Calculated properties

crystal & case & functional & remark & O 1s BE shift vs. mean O BE of the defect-free film [eV] \\
\hline
a-In–Ga–Zn–O with cation ratio In:Ga:Zn = 2:1:1 & O atom (neighbours Ga at 1.86 Å (which has 4 O), Ga at 1.97 Å (5 O), In at 2.11 Å (6 O); 2.4 Å from the defect) at an O vacancy (charge 0; the missing O was bonded to 2 Ga and 1 Zn; nearest metals Zn at 1.5 Å, Ga at 1.6 Å, Ga at 2.3 Å, Ga at 2.5 Å and Ga at 3.4 Å) & LAK ΔSCF on r2SCAN geometries & not checked against measurements; a learned potential made the glass & 0.08 \\